Calculated properties

## AlSb, neutral vacant Sb site, calculated in a cell of 32 atoms
GGA-PBEsol results
average displacement of first-nearest-neighbor atoms away from the defect site: -0.366 angstrom
maximum host-atom displacement: 0.366 angstrom

## ordered InP$_{0.5}$Sb$_{0.5}$ (space group P-4m2, no. 115), neutral P on the In site (next to 4 P), calculated in a cell of 32 atoms
DFT-LDA results
average displacement of first-nearest-neighbor atoms away from the defect site: -0.204 angstrom
maximum host-atom displacement: 0.212 angstrom

## ordered Ge$_{1.5}$Si$_{1.5}$N$_{4}$ (space group R3, no. 146), neutral vacant N site (next to 2 Ge and 1 Si), calculated in a cell of 28 atoms
GGA-PBE results
average displacement of first-nearest-neighbor atoms away from the defect site: -0.098 angstrom
maximum host-atom displacement: 0.283 angstrom

## Au$_{3}$Sb$_{4}$Y$_{3}$ (space group I-43d, no. 220), neutral vacant Y site, calculated in a cell of 40 atoms
r²SCAN results
average displacement of first-nearest-neighbor atoms away from the defect site: -0.008 angstrom
maximum host-atom displacement: 0.056 angstrom

## ordered NbW$_{0.5}$Mo$_{0.5}$Se$_{4}$ (space group Pmm2, no. 25), neutral vacant Nb site (site 2 of 2), calculated in a cell of 24 atoms
r2SCAN+D3(BJ) results
average displacement of first-nearest-neighbor atoms away from the defect site: 0.022 angstrom

## CInTi$_{2}$ MAX phase, neutral Ti on the In site, calculated in a cell of 32 atoms
GGA-PBEsol results
average displacement of first-nearest-neighbor atoms away from the defect site: -0.009 angstrom
maximum host-atom displacement: 0.026 angstrom

## Mo4S5Te3 (space group P3m1), neutral Te vacancy (site 1 of 3), 36-atom cell
r2SCAN+D3(BJ) results
average displacement of first-nearest-neighbor atoms away from the defect site: -0.037 angstrom
maximum host-atom displacement: 0.044 angstrom

## Hf3Si3P8 (space group Imm2), neutral P vacancy (site 2 of 4), 28-atom cell
DFT-LDA results
average displacement of first-nearest-neighbor atoms away from the defect site: 0.118 angstrom
maximum host-atom displacement: 1.249 angstrom

## Co$_{2}$FeLi$_{3}$O$_{6}$ (space group C2/m, no. 12), neutral vacant O site (next to 1 Co, 2 Fe and 3 Li), calculated in a cell of 36 atoms
GGA-PBEsol results
average displacement of first-nearest-neighbor atoms away from the defect site: 0.018 angstrom
maximum host-atom displacement: 0.155 angstrom

## ordered Cd$_{0.5}$Zn$_{0.5}$S (space group Pm, no. 6), neutral Zn on the S site (site 5 of 6), calculated in a cell of 24 atoms
GGA-PBE results
average displacement of first-nearest-neighbor atoms away from the defect site: 0.113 angstrom
maximum host-atom displacement: 0.132 angstrom

## Si2GeSn (space group Pmm2), neutral Si-on-Ge antisite, 32-atom cell
GGA-PBEsol results
average displacement of first-nearest-neighbor atoms away from the defect site: -0.036 angstrom
maximum host-atom displacement: 0.036 angstrom

## ordered Ba$_{0.75}$Ca$_{0.25}$FCl (space group I4mm, no. 107), neutral vacant Ba site (site 1 of 2), calculated in a cell of 24 atoms
r²SCAN results
average displacement of first-nearest-neighbor atoms away from the defect site: 0.368 angstrom
maximum host-atom displacement: 1.921 angstrom

## MnZn (space group Pm-3m, no. 221), neutral Mn on the Zn site, calculated in a cell of 32 atoms
GGA-PBEsol results
average displacement of first-nearest-neighbor atoms away from the defect site: -0.047 angstrom
maximum host-atom displacement: 0.047 angstrom

## CuPt-ordered Ga$_{0.5}$Al$_{0.5}$As, neutral vacant Al site, calculated in a cell of 28 atoms
GGA-PBEsol results
average displacement of first-nearest-neighbor atoms away from the defect site: -0.271 angstrom
maximum host-atom displacement: 0.277 angstrom

## tetragonal OSZr, neutral vacant Zr site, calculated in a cell of 48 atoms
GGA-PBE results
average displacement of first-nearest-neighbor atoms away from the defect site: 0.116 angstrom
maximum host-atom displacement: 0.593 angstrom

## Cd3HgS4 (space group P3m1), neutral Cd vacancy (site 2 of 3), 32-atom cell
GGA-PBEsol results
average displacement of first-nearest-neighbor atoms away from the defect site: -0.105 angstrom
maximum host-atom displacement: 0.169 angstrom

## 2H-CuInO2 (space group P63/mmc), neutral Cu vacancy, 32-atom cell
GGA-PBE results
average displacement of first-nearest-neighbor atoms away from the defect site: 0.084 angstrom
maximum host-atom displacement: 0.125 angstrom

## ordered Mg$_{0.5}$Zn$_{0.5}$Te (space group P3m1, no. 156), neutral vacant Zn site, calculated in a cell of 36 atoms
GGA-PBEsol results
average displacement of first-nearest-neighbor atoms away from the defect site: -0.107 angstrom
maximum host-atom displacement: 0.369 angstrom

## MoNbS$_{4}$ (space group P-6m2, no. 187), neutral vacant Nb site, (0001)-oriented, in-plane biaxial strain of -1.2%, supercell size 24 atoms
PBE+D3(BJ) results
average displacement of first-nearest-neighbor atoms away from the defect site: 0.013 angstrom
maximum host-atom displacement: 0.055 angstrom

## wurtzite SiGe (space group P63mc), neutral Si vacancy, 36-atom cell
r²SCAN results
average displacement of first-nearest-neighbor atoms away from the defect site: -0.128 angstrom
maximum host-atom displacement: 0.235 angstrom

## HfMoN$_{2}$ (space group P-6m2, no. 187), neutral vacant N site, calculated in a cell of 36 atoms
GGA-PBEsol results
average displacement of first-nearest-neighbor atoms away from the defect site: -0.003 angstrom
maximum host-atom displacement: 0.138 angstrom

## Ru5Si3 (space group Pbam), neutral Si vacancy (13-fold site), 32-atom cell
r²SCAN results
average displacement of first-nearest-neighbor atoms away from the defect site: -0.030 angstrom
maximum host-atom displacement: 0.398 angstrom

## ordered SrZr$_{0.5}$Ti$_{0.5}$O$_{3}$ (space group I4/m, no. 87), neutral Ti on the Sr site, calculated in a cell of 30 atoms
GGA-PBE results
average displacement of first-nearest-neighbor atoms away from the defect site: -0.021 angstrom
maximum host-atom displacement: 0.509 angstrom

## AsIn$_{3}$P$_{2}$ (space group P3m1, no. 156), neutral In on the P site (site 2 of 2), calculated in a cell of 24 atoms
DFT-LDA results
average displacement of first-nearest-neighbor atoms away from the defect site: 0.167 angstrom
maximum host-atom displacement: 0.174 angstrom

## LiFeF3 (space group P213), neutral Li vacancy, 40-atom cell
GGA-PBEsol results
average displacement of first-nearest-neighbor atoms away from the defect site: 0.204 angstrom
maximum host-atom displacement: 0.216 angstrom

## CGeSi$_{4}$ (space group P3m1, no. 156), neutral vacant Ge site, calculated in a cell of 24 atoms
r²SCAN results
average displacement of first-nearest-neighbor atoms away from the defect site: -0.278 angstrom
maximum host-atom displacement: 0.297 angstrom

## Mo4Se5S3 (space group P1), neutral Se-on-S antisite (site 1 of 3), 24-atom cell
r2SCAN+D3(BJ) results
average displacement of first-nearest-neighbor atoms away from the defect site: 0.022 angstrom
maximum host-atom displacement: 0.023 angstrom

## ordered Rb$_{0.5}$K$_{0.5}$Br$_{0.5}$I$_{0.5}$ (space group P4/mmm, no. 123), neutral vacant I site, calculated in a cell of 32 atoms
GGA-PBE results
average displacement of first-nearest-neighbor atoms away from the defect site: -0.060 angstrom
maximum host-atom displacement: 0.114 angstrom

## N$_{3}$NbTiZr (space group Imm2, no. 44), neutral Zr on the Ti site, calculated in a cell of 30 atoms
GGA-PBEsol results
average displacement of first-nearest-neighbor atoms away from the defect site: 0.061 angstrom
maximum host-atom displacement: 0.064 angstrom

## Ba3HfZr2O9 (space group P2/m), neutral O vacancy (site 1 of 4), 30-atom cell
GGA-PBEsol results
average displacement of first-nearest-neighbor atoms away from the defect site: 0.022 angstrom
maximum host-atom displacement: 0.056 angstrom

## GeN$_{4}$Si$_{2}$ (space group P2$_{1}$/m, no. 11), neutral vacant N site (site 2 of 4), calculated in a cell of 28 atoms
DFT-LDA results
average displacement of first-nearest-neighbor atoms away from the defect site: -0.082 angstrom
maximum host-atom displacement: 0.240 angstrom

## Ti2SiGe (space group Pmmm), neutral Ti vacancy (site 1 of 2), under -1.2% of biaxial strain in the (100) plane (on the ordered crystal's own axes), 32-atom cell
GGA-PBE results
average displacement of first-nearest-neighbor atoms away from the defect site: -0.041 angstrom
maximum host-atom displacement: 0.084 angstrom